Formula, Space group, Case, Theory, Remark, Result
FeAgF₄, "Cmcm, No. 63", "point defect Ru_{Fe}, site fraction 1/6", HSE12s, not the ground state, theoretical gap between filled and empty levels 2.872 eV; net spin moment of the cell 26 μB; largest spin moment on one atom 4.340 μB
antifluorite Mg2Ge, Fm-3m, "Ru substituting for Mg, 1 in 32", DFT-PBEsol, doubtful: the cell isn't fully relaxed, theoretical gap between filled and empty levels 0.000 eV
cubic calcium metasilicate perovskite, -, "point defect Ir_{Ca}, site fraction 1/7", DD-RSH-CAM, -, theoretical gap between filled and empty levels 5.017 eV; net spin moment of the cell 3 μB; largest spin moment on one atom 2.577 μB
SnAl₆In₂Sb₇, "Imm2, No. 44", pair in the middle configuration, DFT-HSE06, -, theoretical gap between filled and empty levels 0.000 eV
Al₂In₂AsSb₃, "Cm, No. 8", "point defect Te_{As} (next to 3 Al and 1 In), site fraction 1/6", DFT-r2SCAN, -, theoretical gap between filled and empty levels 0.000 eV
Cs4Cl3Br, Cmmm, "Se substituting for Cl (site 2 of 2), 1 in 12", DD-r²SCANH, -, theoretical gap between filled and empty levels 4.141 eV; net spin moment of the cell 1 μB; largest spin moment on one atom 0.523 μB
In₆NAs₅, "Cm, No. 8", -, DFT-HSE06, -, theoretical gap between filled and empty levels 0.056 eV
AlGa₂N₃, "Cc, No. 9", "point defect Mn_{Al}, site fraction 1/6", DFT-HSE06, -, theoretical gap between filled and empty levels 1.462 eV; net spin moment of the cell 4 μB; largest spin moment on one atom 3.447 μB
Sn₃Hf₂S₄Se₆, "P3m1, No. 156", "neutral point defect Snᵢ, 45 atoms per supercell", rVV10, -, theoretical gap between filled and empty levels 0.000 eV
Sn₄Ge₂S₃Te₃, "Pm, No. 6", "point defect Bi_{Te} (next to 6 Sn), site fraction 1/6", r²SCAN+SOC, -, theoretical gap between filled and empty levels 0.000 eV
copper indium sulfide, "R3m, No. 160", "point defect N_{S} (next to 1 Cu and 3 In), site fraction 1/14", N12, -, theoretical gap between filled and empty levels 0.000 eV
Cd₇MgSe₄Te₄, "P3m1, No. 156", "neutral point defect Se_{Te} (site 1 of 4), 48 atoms per supercell", DFT (LDA), -, theoretical gap between filled and empty levels 0.045 eV